First-principles data

Within transition-state theory on rev-vdW-DF2//r2SCAN+rVV10 (no better than guessing on published processes), the initial uptake of Ge2H6 with no inhibitor on bare Si(100), with buckled dimers (p(2×2)) versus dried amorphous SiO2, with strained, exposed Si and 1.4 free OH per nm² (precursor partial pressure 10 Pa) (remark: this method missed its lab check on sticking probabilities; first steps on ideal surfaces, not a film's selectivity; one patch of a glass that a learned potential made; the limits are for a further step that takes 1 s or no time; the slab has a lower form; this approach missed its lab check on selectivity) is found to have a lower limit of log10 of the uptake rate on bare Si over that on dried SiO2 (400 °C) of 6.4, a lower limit of log10 of the uptake rate on bare Si over that on dried SiO2 (500 °C) of 5.1, a lower limit of log10 of the uptake rate on bare Si over that on dried SiO2 (600 °C) of 3.4, a upper limit of log10 of the uptake rate on bare Si over that on dried SiO2 (400 °C) of 9.2, a upper limit of log10 of the uptake rate on bare Si over that on dried SiO2 (500 °C) of 8.5 and a upper limit of log10 of the uptake rate on bare Si over that on dried SiO2 (600 °C) of 10.0.